Simulation summary

r²SCAN+U run on magnesium iron scandium oxide (MgFeScO4) [R3m] finished: mean atomic volume = 11 Å^3/atom
PBEsol run on Tl2Sb2O(PO4)2 [P21/c] finished: mean atomic volume = 18 Å^3/atom
r2SCAN run on YZr2Co2NiSb3 [P3m1] finished: enthalpy of formation = -0.8 eV per atom
r2SCAN run on magnesium zinc sulfide (Mg4ZnS5) [R3m], temperature: 300, grain: 20 finished: r2SCAN BTE lattice thermal conductivity along c at 300 K = 9.87 W/(m·K)
PBEsol, with HSE06's band energies run on lanthanum bismuth oxide (LaBiO3) [R-3], carriers: electrons finished: percentage of n-type resistivity due to acoustic-phonon scattering, rounded to the nearest 5% = 10 %, DOS effective mass m*d of electrons with HSE06 band energies = 2.07 m₀
r2SCAN run on AlN [F-43m] finished: theoretical band gap = 3.9 eV [measured: band gap 5.34 eV (zincblende)]
r²SCAN+rVV10 run on CsPrZnSeS2 [Cmcm], (010) surface plane finished: surface energy γ = 0.3 J/m^2
r2SCAN run on Th-Mg-Ru compound ThMg3Ru4 [R-3m] finished: mean atomic volume = 16 Å^3/atom
a thermal average over PBEsol's bands (fitted to HSE06's, with spin-orbit coupling) run on BePtS2 [P42/mmc], carriers: both (remark: not converged) finished: conductivity effective mass of holes from the HSE06 band structure = 0.863 m₀
r²SCAN+rVV10 run on potassium vanadium chloride (KVCl6) [I-4], (114) surface plane (remark: perhaps lowered by a distortion) finished: surface energy γ = 0.2 J/m^2
PBEsol run on Gd-Mn-Co-Cu compound GdMnCoCu3 [Amm2] finished: electron-phonon resistivity at 300 K along the direction of highest conductivity = 18.93 μΩ cm, mean current spin polarization ⟨P⟩ (e-ph scattering only) = -55 %, magnitude of the mean phonon-limited current spin polarization = 55 %, maximum current spin polarization in any direction (electron–phonon scattering only) = 58 %
HSE06 run on GdVO4 [I41/amd] finished: HSE06 birefringence at 193 nm = 0.200, refractive index n at 193 nm from the HSE06 band structure = 2.33
vdW-DF-cx run on Ge2S3 [P63/mmc] finished: net magnetization = 0.0 Bohr magnetons per atom
r²SCAN+U run on magnesium vanadium oxide (MgVO2) [R-3m] finished: enthalpy of formation = -2.6 eV per atom
HSE06 run on beryllium niobium oxide (Be2Nb2O7) [P-1] finished: net magnetization = 0.0 Bohr magnetons per atom
r2SCAN run on gold scandium telluride (AuScTe) [P4/nmm] finished: enthalpy of formation = -1.0 eV per atom